RPBE//rev-vdW-DF2 run on the reaction MoO((CH3)3CN)* → Mo((CH3)3CN)* + O* on Mo(111) (remark: this method puts whole depositions too far uphill) finished: energy of reaction with all species adsorbed separately = 0.73 eV
scalar-relativistic r2SCAN run on single gas-phase pair of neutral C and Si atoms, sign convention: + for a positive Si end, state: lowest found finished: μ at 0.07 Å separation = 3.60 D, μ at 0.1 Å separation = 4.86 D, μ at 0.125 Å separation = 4.67 D, μ at 0.15 Å separation = -0.22 D, μ at 0.2 Å separation = -1.77 D, μ at 0.25 Å separation = -1.57 D
r2SCAN+rVV10 run on (101) surface of α-cristobalite SiO₂ with 4.9 Q³ silanols/nm², band of the rock of CH3 bonded to C (mixed with the rock of CH3 bonded to N; the highest in wavenumber of 3 such; 5 modes per cell) at the reacting site after the step O-H* + Hf(NEtMe)4 → O-Hf(NEtMe)3* + HNEtMe, in-plane cell area of 1.6 nm² (remark: not checked against measurements; the product may have lower forms) finished: out-of-plane IR intensity per cell = 180 km/mol
ωB97M-V//r2SCAN+rVV10 run on m-HfO₂(-111) surface with mixed hydroxylation, 2.3 bridging and 2.3 terminal OH per nm², reaction O-H* + Hf(NEt2)4 → O-Hf(NEt2)3* + HNEt2 (first ligand exchange), A = 1.31 nm² per surface cell (remark: r2SCAN+rVV10 missed its lab check on barriers; crowded by its periodic images) finished: activation barrier relative to the adsorbed state = 0.06 eV, saddle-point energy relative to the separated reactants = -2.09 eV, reverse barrier from the adsorbed products = 0.29 eV
B2GP-PLYP-D3(BJ)//ωB97X-D3(BJ) run on gas-phase dissociative electron attachment e⁻ + AlHEt → AlH + C2H5⁻ (remark: not checked against measurements) finished: thermochemical threshold at 0 K = 2.06 eV
DFT-PBEsol run on C substituting for O in a stack of monoclinic HfO₂(010) sandwiched between W(110) electrodes with 5.6 extra O atoms/nm², mixed Hf/W site (2 Hf, 2 W), 1.5 Å from the electrode's outermost plane at interface 1, 9.4×10¹³ cm⁻² (remark: one site in one model) finished: electrons donated by the defect to the electrode (Bader) = -0.38, net atomic charge of C from Bader analysis = -1.53 e
DFT-r2SCAN run on low-density a-InGaZnO₄ model with ρ = 4.75 g·cm⁻³, Ga atom (bonded to 4 O; 2.05 Å from the defect) at an O vacancy (charge 0; the missing O was bonded to 2 Ga and 1 Zn; nearest metals Ga at 2.1 Å, Ga at 2.4 Å, Zn at 2.6 Å, In at 3.6 Å and In at 3.6 Å) (remark: not checked against measurements; a learned potential made the glass; with the core hole its sign may differ) finished: Ga 1s BE shift (initial state only) vs. mean Ga BE of the defect-free film = 0.52 eV, Ga 1s BE shift (initial state only, same atom, defective minus pristine) = 0.06 eV
r2SCAN+rVV10 on rescaled r2SCAN geometries run on TaN (P-6m2), B trapped at a vacancy of N, B next to 6 Ta (remark: not checked against measurements) finished: binding energy Eb between the vacancy and the B interstitial (zero-point vibrations omitted, positive if binding is favourable) = 7.76 eV, trapping energy of interstitial boron at the vacancy (positive if trapping is favourable, including r2SCAN zero-point energy) = 7.75 eV